A slab model of the (001) surface of CoAl2 (≈8 Å thick, Al → Ti substitution at the outermost Al sites) was studied in PBEsol, where its density of states within about 0.2 eV of the Fermi level equals 1.166 states/eV per atom, its spin polarisation near the Fermi level equals 50.39 % and its largest spin moment on one atom equals 0.810 μB.
Within PBE, RhCo [R-3m] is found to have a density of states within about 0.2 eV of the Fermi level of 1.261 states/eV per atom, a mean Fermi velocity of 3.470 10⁵ m/s, a spin polarisation near the Fermi level of -12.70 % and a largest spin moment on one atom of 1.702 μB.
A slab model of the (001) surface of NiFe (~8 Å slab cut parallel to {311} of the cubic parent structure, with Ru occupying the outermost Fe sites) was studied in PBEsol, where its density of states within about 0.2 eV of the Fermi level equals 1.288 states/eV per atom, its spin polarisation near the Fermi level equals -18.97 % and its largest spin moment on one atom equals 2.634 μB.
ordered GaP0.5Sb0.5 [P3m1] was studied in PBEsol, where its density of states within about 0.2 eV of the Fermi level equals 0.055 states/eV per atom.
a (010)-oriented CuSn4 surface [Ccce] (film 12.1 angstroms in thickness) was studied in PBE, where its density of states within about 0.2 eV of the Fermi level equals 0.443 states/eV per atom.
Within PBEsol, RuIrSi2 [P4/mmm] is found to have a density of states within about 0.2 eV of the Fermi level of 0.659 states/eV per atom and a mean Fermi velocity of 3.476 10⁵ m/s.
a (110)-oriented L10 NiCu surface [P4/mmm] (film 14.0 angstroms in thickness) was studied in WC, where its density of states within about 0.2 eV of the Fermi level equals 1.598 states/eV per atom.
ordered Ta0.5Nb0.5W [C2/c] was studied in LDA, where its density of states within about 0.2 eV of the Fermi level equals 0.728 states/eV per atom.
Within LDA, the (100) surface of TaNbN2 [Imm2] (8.7 Å film) is found to have a density of states within about 0.2 eV of the Fermi level of 0.530 states/eV per atom.
Within PBE, a (100)-oriented CoGa3 surface [P42/mnm] (film 15.7 angstroms in thickness) is found to have a density of states within about 0.2 eV of the Fermi level of 0.505 states/eV per atom.
Au2Cu [P-3m1] was studied in WC, where its density of states within about 0.2 eV of the Fermi level equals 0.297 states/eV per atom and its mean Fermi velocity equals 11.14 10⁵ m/s.
Within PBE, ZrCuSi2 [P4/nmm] is found to have a density of states within about 0.2 eV of the Fermi level of 0.407 states/eV per atom.
MnFe5 [C2/m] was studied in PBEsol, where its density of states within about 0.2 eV of the Fermi level equals 1.114 states/eV per atom, its spin polarisation near the Fermi level equals 49.94 % and its largest spin moment on one atom equals 2.096 μB.
Within PBE, TiVO4 [Cmmm] is found to have a density of states within about 0.2 eV of the Fermi level of 0.491 states/eV per atom, a spin polarisation near the Fermi level of 99.81 % and a largest spin moment on one atom of 0.946 μB.
Within r2SCAN, the (11-20) surface of MgAu2PbSn2 [R3m] (4.6 Å film) (remark: doubtful) is found to have a density of states within about 0.2 eV of the Fermi level of 0.419 states/eV per atom.
a (10-10)-oriented MgIn5 surface [P-62m] (film 5.0 angstroms in thickness) was studied in r2SCAN (remark: doubtful: the k-mesh, or the interpolation on it, may be too coarse), where its density of states within about 0.2 eV of the Fermi level equals 0.696 states/eV per atom.
Within optB88-vdW, a (111)-oriented Cu3Au-type HfRh3 surface (film 9.1 angstroms in thickness) is found to have a density of states within about 0.2 eV of the Fermi level of 1.042 states/eV per atom.
a (100)-oriented ordered PdGe0.5Si0.5 surface [Pmn21] (film 6.9 angstroms in thickness) was studied in PBE, where its density of states within about 0.2 eV of the Fermi level equals 0.377 states/eV per atom.
Within PBE, a (11-20)-oriented RuIr surface [P-6m2] (film 6.8 angstroms in thickness) is found to have a density of states within about 0.2 eV of the Fermi level of 1.411 states/eV per atom.
Within r2SCAN, a (100)-oriented TiFeB2 surface [Pmn21] (film 7.5 angstroms in thickness) (remark: not the ground state) is found to have a density of states within about 0.2 eV of the Fermi level of 0.499 states/eV per atom, a spin polarisation near the Fermi level of 23.26 % and a largest spin moment on one atom of 1.995 μB.
Within PBE, a (111)-oriented fluorite-type CoSi2 surface [Fm-3m] (film 6.1 angstroms in thickness) is found to have a density of states within about 0.2 eV of the Fermi level of 0.552 states/eV per atom.
Within r²SCAN+D4, As4P3I3 [Cm] is found to have a density of states within about 0.2 eV of the Fermi level of 0.319 states/eV per atom.
The (001) surface of MnS2 [Pa-3] (5.4 Å film) was studied in WC (remark: doubtful), where its density of states within about 0.2 eV of the Fermi level equals 0.215 states/eV per atom and its spin polarisation near the Fermi level equals -86.72 %.
Within PBE, Nb2AsP [Imm2] (remark: doubtful) is found to have a density of states within about 0.2 eV of the Fermi level of 0.174 states/eV per atom and a mean Fermi velocity of 3.125 10⁵ m/s.
a (111)-oriented Cu3Au-type Pt3Zn surface (film 11.2 angstroms in thickness) was studied in r²SCAN+rVV10, where its density of states within about 0.2 eV of the Fermi level equals 0.837 states/eV per atom.
Within LDA, CoCuAl [I4mm] is found to have a density of states within about 0.2 eV of the Fermi level of 0.497 states/eV per atom and a mean Fermi velocity of 3.794 10⁵ m/s.
Within PBEsol, a (100)-oriented epsilon-Ag3Sn surface (film 7.2 angstroms in thickness) (remark: doubtful: the k-mesh, or the interpolation on it, may be too coarse) is found to have a density of states within about 0.2 eV of the Fermi level of 0.306 states/eV per atom.
a (100)-oriented BaMgSi surface [P4/nmm] (film 6.9 angstroms in thickness) was studied in rev-vdW-DF2, where its density of states within about 0.2 eV of the Fermi level equals 0.418 states/eV per atom.
Within PBEsol, the (100) surface of VMoNi4 [C2/m] (8.4 Å film) is found to have a density of states within about 0.2 eV of the Fermi level of 1.002 states/eV per atom.
a (110)-oriented TiCo2Hg surface [Fm-3m] (film 6.4 angstroms in thickness) was studied in RPBE, where its density of states within about 0.2 eV of the Fermi level equals 0.840 states/eV per atom.
Within LDA, a slab model of the (110) surface of YCu (roughly 7 angstroms thick) is found to have a density of states within about 0.2 eV of the Fermi level of 0.883 states/eV per atom.
Within r2SCAN, β-MnB is found to have a density of states within about 0.2 eV of the Fermi level of 0.211 states/eV per atom, a spin polarisation near the Fermi level of -11.01 % and a largest spin moment on one atom of 2.213 μB.